PET-OMat-S (machine-learned potential) predicts that AlIrF6 [R-3] has a B_0 of 41 GPa.
PBEsol predicts that Cu3Sc2Mg2 [R-3m] has a B_0 of 71 GPa.
PBEsol predicts that GaAlIn2Te4 [C2] has a B_0 of 8 GPa.
MACE-MPA-0 (machine-learned potential) predicts that TiGeTe [P4/nmm] has a B_0 of 84 GPa.
r2SCAN predicts that Y4MgSe7 [Cm] has a B_0 of 65 GPa.
SevenNet-0 (machine-learned potential) predicts that Cu2Au4Ni [I4/mmm] has a B_0 of 127 GPa.
PBEsol predicts that HfTiSe4 [Pmn21] has a B_0 of 39 GPa.
PET-OMAD-S (machine-learned potential) predicts that InPd3Mg4 [P4/mmm] (remark: doubtful: it relaxed to a cell whose proportions differ from the given one's by over 8%) has a B_0 of 82 GPa.